DFT results

Within harmonic transition-state theory on optB88-vdW//rev-vdW-DF2, the surface step (CH3)2NNH2* → N(CH3)2* + NH2* on Ir (111) precovered by 1.9 (Cp) per nm² (periodic surface cell of 1.61 square nanometres) (remark: the same calculation in rev-vdW-DF2 missed its lab check on clean surfaces' barriers; the layer has a lower arrangement that the search missed; any barrier to entering the layer is left out; may be too fast, as any rise to the separated fragments isn't counted) is found to have a common logarithm of the reaction probability per surface collision from the gas phase at 300 °C, layer blocking not included of 0.0.
Within harmonic transition-state theory on RPBE//rev-vdW-DF2, the reaction Rh(hfac)(CO)2* → Rh(hfac)(CO)* + CO* on Rh(111) precovered with 7.6 O per nm² (1.57 nm² cell, hfac: hexafluoroacetylacetonate) (remark: the layer has a lower arrangement that the search missed; the layer rearranges into a higher form than its reference, and a lower one may exist; the search may have missed a lower arrangement of the layer; may be too fast, as any rise to the separated fragments isn't counted) is found to have a common logarithm of the reaction probability per surface collision from the gas phase at 300 °C, layer blocking not included of -15.2.
the elementary step MoO2Cl2* → MoOCl2* + O* on tetragonal MoSi2(112) (Si termination) with CH3 pre-adsorbed at 6.5 per nm² (periodic surface cell of 1.24 square nanometres) was studied in harmonic transition-state theory on rev-vdW-DF2 (remark: this method missed its lab check on clean surfaces' barriers; the layer has a lower arrangement that the search missed; the surface itself rearranges; the layer rearranges into a higher form than its reference, and a lower one may exist; may include a further rebuilding of the surface; may be too fast, as any rise to the separated fragments isn't counted), where its common logarithm of the reaction probability per surface collision from the gas phase at 300 °C, layer blocking not included equals 0.0.
the reaction SiHCl3* → SiCl3* + H* on Ni/Si-terminated NiSi(111) precovered with 1.7 CH2CHCH2 per nm² (1.16 nm² cell) was studied in harmonic transition-state theory on optB88-vdW//rev-vdW-DF2 (remark: the same calculation in rev-vdW-DF2 missed its lab check on clean surfaces' barriers; any barrier to entering the layer is left out; may be too fast, as any rise to the separated fragments isn't counted), where its common logarithm of the reaction probability per surface collision from the gas phase at 300 °C, layer blocking not included equals -1.5.
Within harmonic transition-state theory on r²SCAN+rVV10//rev-vdW-DF2, the elementary step Co(CO)4* → Co(CO)3* + CO* on CoAl(110) (Al/Co termination) precovered with 4.4 CO per nm² (periodic surface cell of 0.91 square nanometres) (remark: the same calculation in rev-vdW-DF2 missed its lab check on clean surfaces' barriers; no saddle, as the path falls straight to the products; the slab's lower magnetic state isn't used; may be too fast, as any rise to the separated fragments isn't counted) is found to have a common logarithm of the reaction probability per surface collision from the gas phase at 300 °C, layer blocking not included of 0.0.
N2H4* → 2 NH2* on PF3-precovered Ru(0001) (2.9 PF3/nm²) (periodic surface cell of 1.02 square nanometres) was studied in harmonic transition-state theory on RPBE//rev-vdW-DF2 (remark: any barrier to entering the layer is left out), where its common logarithm of the reaction probability per surface collision from the gas phase at 300 °C, layer blocking not included equals -0.1.
Within harmonic transition-state theory on optB88-vdW//rev-vdW-DF2, Si2H6(ads) → SiH3SiH2(ads) + H(ads) on NbSi2(10-12) (Si termination, Cl precoverage 9.1 nm⁻²) (periodic surface cell of 1.53 square nanometres) (remark: the same calculation in rev-vdW-DF2 missed its lab check on clean surfaces' barriers; the layer has a lower arrangement that the search missed; the surface itself rearranges; counts from the reactant's rearranged layer; the top may be too high, as its layer is in a higher form than the reactant's; the search may have missed a lower arrangement of the layer; may include a further rebuilding of the surface; the barrier may be far too high, as the top wasn't joined to the reactant; getting through the layer probably has a higher barrier; no saddle, as the path falls straight to the products) is found to have a common logarithm of the reaction probability per surface collision from the gas phase at 300 °C, layer blocking not included of -11.1.
WOCl4* → WOCl3* + Cl* on W-precovered, Si-terminated tetragonal WSi2(112) (18.5 W/nm²) (periodic surface cell of 1.24 square nanometres) was studied in harmonic transition-state theory on optB88-vdW//rev-vdW-DF2 (remark: the same calculation in rev-vdW-DF2 missed its lab check on clean surfaces' barriers; the layer is metastable; may be too fast, as any rise to the separated fragments isn't counted; further bonds break past the saddle), where its log10 of the reactive sticking probability at 300 °C equals 0.0.